DFT results

Formula, Symmetry, Case, Method, Remark, Result
KAg2PSe4, "I-42m, No. 121", "Sb_P center, 1 of 4 replaced", DFT (LDA), doubtful: the result may have an error that comes from the set-up or the analysis, calculated max. energy gap near EF 0.248 eV
BaSrLa8Mg2, I4/mmm, -, DFT-PBEsol, -, formation energy per atom 0.03 eV atom⁻¹
TiVAs, "P4/nmm, No. 129", -, PET-MAD-S 1.6 (machine-learned potential), -, cell volume per atom 14.8 A^3/atom
Sc2MnC2, "C2/m, No. 12", -, HSE12s, -, calculated band-gap energy 0.00 eV
TiNbMnRu, "P4mm, No. 99", "(110)-oriented surface, 19.3 Å thick film", hybrid DFT (HSE06), doubtful: it includes the strain energy of another functional's geometry, γ_surf 3.14 J/m^2
CoNiInSb, Pmma, -, HSE03, -, N(E) within ~0.4 eV of EF 0.363 states/eV per atom; spin polarization ratio near the Fermi energy -1.67 %; max. atomic spin moment ms 1.598 μB
NbMo, Pm-3m, "Hf substituting for Nb, 12.5% Hf", DFT (r2SCAN), -, lattice parameter along the a axis 3.229 Å; ⟨d⟩ from the doped site to its 8 NNs 2.820 Å; relative change in volume per atom 0.876 %
HfTiNi2Ge4, "P4mm, No. 99", -, HSEsol, -, N(E) within ~0.4 eV of EF 0.479 states/eV per atom
WC-type molybdenum monocarbide, -, "Sb_Mo center, 1 of 18 replaced", hybrid DFT (HSE06), -, substitution energy 6.06 eV
HfZrSSe3, Cm, -, DFT (LDA), doubtful, electron effective mass m* 0.50 m₀
YbPdPb, "P-62m, No. 189", -, hybrid DFT (HSE06), -, N(E) within ~0.4 eV of EF 0.405 states/eV per atom
L12 TaIr3, Pm-3m, -, TM, -, calculated band-gap energy 0.00 eV